Computed values

formula, space group, functional, result
LiSrP, Pnma, DFT (PBEsol), electron Fröhlich coupling constant α 1.04; electron Fröhlich polaron binding energy E_pol 35.3 meV; hole Fröhlich coupling constant α 0.96; Eb of the large hole polaron 32.6 meV; electronic dielectric constant used for the polaron calculation 8.34; total (electronic + ionic) dielectric constant used for polaron modeling 18.9
GaNH₂, P-3m1, r2SCAN+D4, magnetization M 0.00 μ_B/atom
LiPb, R-3m, r2SCAN+rVV10, magnetization M 0.00 μ_B/atom
GeH (germanium monohydride), P6₃/mmc, vdW-DF3-opt2, average volume per atom 21.2 Å³/atom